formula  symmetry  observed  functional  remark  result
tetragonal BiCaO₂I  I4mm  -  G0W0 with the Bethe-Salpeter equation (from r²SCAN)  estimated for the indirect exciton, with the direct one at 3.78 eV  theoretical Eg^opt (G0W0+BSE) 3.46 eV
paratellurite (TeO₂)  -  cohesive energy = 241.8 kcal/mol, or 3.495 eV per atom  diffusion Monte Carlo on cohesion (with LDA's fixed nodes)  -  DMC atomization energy per atom 3.47 eV/atom